Simulation summary

Formula & Symmetry & Theory & Calculated band gap [eV] & expt. \\
\hline
LaPd7B2 & P-6m2 & DFT (r2SCAN) & 0.00 & - \\
NbO2(ClO2) & P21 & r²SCAN+rVV10 & 1.84 & - \\
PbLuCuSe2S & Cmcm & DD-r²SCANH with spin-orbit coupling & 1.83 & - \\
MoO2(TeO3) & P21 & hybrid DFT (HSE06) & 3.73 & - \\
Rb2Au3TlSb2 & R-3m & hybrid DFT (HSE06) & 0.70 & - \\
ordered Ge0.5Si0.5Cl2 & Amm2 & hybrid DFT (HSE06) & 2.84 & - \\
KAgMg2F6 & P4/mmm & DFT (r2SCAN) & 3.75 & - \\
hexagonal Rb3Sb & P63/mmc & hybrid DFT (HSE06) & 0.65 & Rb3Sb (cubic, Li3Bi type, Fm-3m): band gap 1.0 eV (p-type) \\
Ba2AgF7 & P-1 & evGW0 & 4.42 & - \\
LuAg4In & F-43m & DFT (r2SCAN) & 0.00 & - \\
ZnGaSiAs3 & Cm & r²SCAN+rVV10 & 0.55 & - \\
LiTe2Cl3 & C2/m & hybrid DFT (HSE06) & 1.32 & - \\